Simulation summary

Ag4Mn3PdO6 in C2/m, #12 by r²SCAN -> volume 13 Å3/atom
YGaSe3 in R3m by r2SCAN+rVV10 -> bulk modulus B0 37 GPa
PdPtSe2 in Pmmm, #47 by r2SCAN+rVV10 -> bulk modulus B0 106 GPa
NdMn2Ge2 in I4/mmm, #139 by r²SCAN (remark: 4f moments left out) -> net magnetization 0.0 μB per atom [measured: saturation moment per atom = 1.2 μB (ThCr2Si2 type, powder, 4.2 K, at 20 kOe, Faraday method)]
Cu5NiGa2S8 in I-4m2, wavelength: 555, thickness: 200 by r2SCAN, from the optical spectrum -> ħω_p (Drude) 2.10 eV
Cs2Al2OSe3 in P-1, #2 by r²SCAN -> enthalpy of formation -1.7 eV atom⁻¹
AlHfMo3O8 in P6_3mc, #186 by r2SCAN+U -> maximum local magnetic moment 1.59 Bohr magnetons, magnetisation μ0M 0.00 T, FM stabilisation energy against the most favourable competing order -213 meV per magnetic atom
cesium lead fluoride in Amm2, #38 by HSE06 -> calculated lowest direct bandgap 4.38 eV
GdAlNb2O6(0 0 1) surface in C2/m, #12 by r²SCAN (remark: may be polar) -> surface formation energy 2.1 J/m2
Pr2Cu2O5 in Pbam, temperature: 300 by r2SCAN+U (remark: without scattering by spins) -> largest eigenvalue of κ_lat (r2SCAN+U, phonon BTE, T = 300 K) 3.14 W m⁻¹ K⁻¹, average lattice thermal conductivity of the isotopically pure crystal at 300 K (BTE, r2SCAN+U) 2.42 W m⁻¹ K⁻¹, r2SCAN+U phonon thermal conductivity in the a direction at 300 K from Boltzmann transport theory 2.07 W m⁻¹ K⁻¹, b-axis κL at 300 K from the phonon BTE with r2SCAN+U 1.98 W m⁻¹ K⁻¹, c-axis lattice thermal conductivity at 300 K from the Boltzmann transport equation with r2SCAN+U 3.14 W m⁻¹ K⁻¹
LiCa2NiN2 in Pmmm, #47, wavelength: 5000, thickness: 10 by r²SCAN -> plasma energy (minimum over polarisation directions) 0.05 eV, intermediate principal plasma energy normalized to the largest 0.50, optical reflectivity at a wavelength of 5000 nm 69 %, quasi-static Q_LSPR (−ε1/ε2) at 5000 nm 1.96, CIELAB L* 53, a* value 2
Bi8SiF6 in P1, #1 by r²SCAN -> bulk modulus B0 21 GPa
TlYO3 in Ibca, #73 by an optimally tuned hybrid (PBE-based, with a spin-orbit correction) -> min. direct gap minus Eg (optimally tuned hybrid DFT) 0.00 eV
Cu2Al3 in P-3m1 by r²SCAN -> net magnetization 0.0 μB per atom
Y3SbO3 in Pnma, #62 by r²SCAN -> enthalpy of formation -3.1 eV atom⁻¹
MgNb4O10 in P1 by r²SCAN -> ρ_calc 5.21 g cm⁻³, energy relative to competing phases 73 meV per atom, atomisation energy per atom 6.54 eV atom⁻¹